DFT results

At the HSE06 hybrid DFT level, a tantalum-on-hafnium substitution (Ta_Hf) in ferroelectric orthorhombic HfO2 (total magnetization (μB): 1 for q = 0, 2 for q = -1) (remark: such energies were too low in their lab check) shows an E_em^vert (e⁻ capture, initial q = 0) of 0.13 eV, a Franck-Condon photoionization energy for electron release from charge -1 of 1.81 eV, a vertical luminescence energy for valence-band hole capture, initial defect charge -1 of 4.28 eV and an optical ionization energy (vertical) for hole detrapping from charge 0 of 5.96 eV.

At the r2SCAN meta-GGA level, an interstitial carbon atom (C_i) in beta-Si3N4 (total magnetization (μB): 0 for q = +4, 1 for q = +3) (remark: a lower electronic state was found; an unsure charge correction; one charge would lose its carrier to a band; such energies were too low in their lab check) shows an E_em^vert (e⁻ capture, initial q = +4) of 4.33 eV and an optical ionization energy (vertical) for hole detrapping from charge +4 of 0.65 eV.